NaCr2S4 (P2/m), (001) surface
functional: DFT (r2SCAN)
surface energy γ: 0.3 J m⁻²

trigonal CaMg2P2O8 (P-3, No. 147)
functional: DFT (r2SCAN)
D_calc: 2.66 g/cm³
energy above the lowest-energy combination of other phases: 26 meV atom⁻¹
cohesive energy: 5.62 eV per atom

D0a AlCu3
functional: DFT (r2SCAN)
calculated energy gap: 0.0 eV

perovskite holmium orthochromite
functional: r2SCAN, by a search for non-collinear orders
remark: 4f moments left out
total magnetization from a noncollinear calculation: 0.00 μB per formula unit

(1 5 0)-oriented orthorhombic In4NiLa surface (Cmcm, No. 63), no spin
functional: DFT (r2SCAN)
work function: 3.9 eV

tetragonal Co2ErB2 (I4/mmm, No. 139)
functional: DFT (r2SCAN)
volume per atom: 11 Å^3/atom

trigonal IrKSe2 (P-3m1, No. 164)
functional: the RPA on a reaction (on r2SCAN's orbitals)
reaction energy ΔEr for liberating Se(s) at the RPA level: 0.70 eV per Se atom

monoclinic V2ScO6 (Cm, No. 8)
functional: r2SCAN+U
magnetic moment: 0.0 μB/atom

Sr4SeS3 (C2/m)
functional: hybrid DFT (HSE06)
calculated minimum direct band gap: 3.69 eV
calculated electronic band gap Eg with SOC included: 3.23 eV

monoclinic Sn2CuAs3 (Cc, No. 9)
functional: DFT (r2SCAN)
heat of formation: -0.1 eV per atom

RuSbS (P21/c)
functional: r2SCAN+rVV10
heat of formation: -0.6 eV per atom

(1 1 0)-oriented schafarzikite-type NiSb2O4 surface
functional: r2SCAN+U
surface energy γ: 0.3 J m⁻²

rhombohedral Mg3Na2F8 (R-3m, No. 166)
functional: diffusion Monte Carlo on cohesion (with LDA's fixed nodes, against r2SCAN)
DMC correction to the cohesive energy: 0.02 eV per atom

orthorhombic Cr2Ti4Ge5 (Ibam, No. 72)
functional: DFT (r2SCAN)
heat of formation: -0.5 eV per atom

monoclinic CaAl2O4 (calcium monoaluminate) (P2_1, No. 4)
functional: derived from the RPA on the volume (on r2SCAN's orbitals)
density (RPA): 2.916 g/cm³
measured: CaAl2O4 (phase not stated): density 2.981 g/cm³ (298 K, monoclinic)

monoclinic Cd3Mg2TeS4 (Cm, No. 8)
functional: hybrid DFT (HSE06)
calculated energy gap: 1.8 eV